Calculated properties

Calculations on EuSiTeO6 (P312) with r²SCAN yield a sizes of spin moments (with spin-orbit coupling, Eu) of 6.60 μB.

Calculations on Mn2HfF8 (C2/m) with r2SCAN+U yield a sizes of spin moments (with spin-orbit coupling, Mn) of 4.25 μB.

Calculations on CrAu14Al intermetallic (Amm2) with r²SCAN yield a sizes of spin moments (with spin-orbit coupling, Cr) of 3.82 μB and a net spin moment (with spin-orbit coupling) of 4.46 μB per formula unit.

With r2SCAN+rVV10, we obtain for Rb2Pu2HfSe6 (rubidium plutonium hafnium selenide) (C2/m) a sizes of spin moments (with spin-orbit coupling, Pu) of 4.64 μB and a net spin moment (with spin-orbit coupling) of 9.72 μB per formula unit.

With r²SCAN, we obtain for Fe3SnGe (iron tin germanide) (R-3m) a sizes of spin moments (with spin-orbit coupling, Fe) of 2.56 μB, a sizes of spin moments (with spin-orbit coupling, Ge) of 0.16 μB and a net spin moment (with spin-orbit coupling) of 7.07 μB per formula unit.

With r2SCAN+rVV10, we obtain for Na3LaPu2Se6 (C2/m) a sizes of spin moments (with spin-orbit coupling, Pu) of 4.65 μB and a net spin moment (with spin-orbit coupling) of 9.72 μB per formula unit.

With r2SCAN+U, we obtain for Cu2SbF8 (C2/m) a sizes of spin moments (with spin-orbit coupling, Cu) of 0.42 μB and a net spin moment (with spin-orbit coupling) of 0.99 μB per formula unit.

Calculations on PuRhIrGe2 (plutonium rhodium iridium germanide) (I-4m2) with r²SCAN yield a sizes of spin moments (with spin-orbit coupling, Pu) of 4.84 μB and a net spin moment (with spin-orbit coupling) of 5.20 μB per formula unit.

With r2SCAN+U, we obtain for Ag2MnPuO6 (silver manganese plutonium oxide) (P-1) a sizes of spin moments (with spin-orbit coupling, Mn) of 3.26 μB, a sizes of spin moments (with spin-orbit coupling, Pu) of 1.56 μB, a sizes of spin moments (with spin-orbit coupling, O) of 0.12 μB and a net spin moment (with spin-orbit coupling) of 4.94 μB per formula unit.

Calculations on RhPt12Sb3 (rhodium platinum antimonide) (P4/mmm) with r²SCAN yield a sizes of spin moments (with spin-orbit coupling, Rh) of 0.42 μB and a net spin moment (with spin-orbit coupling) of 0.68 μB per formula unit.

With r²SCAN, we obtain for La2FeAuC (lanthanum iron gold carbide) (P4/mmm) a sizes of spin moments (with spin-orbit coupling, Fe) of 2.11 μB.

With r²SCAN, we obtain for Fe3Co2Ir (Cmmm) a sizes of spin moments (with spin-orbit coupling, Fe) of 3.18 μB, a sizes of spin moments (with spin-orbit coupling, Co) of 2.01 μB, a sizes of spin moments (with spin-orbit coupling, Ir) of 0.86 μB and a net spin moment (with spin-orbit coupling) of 13.92 μB per formula unit.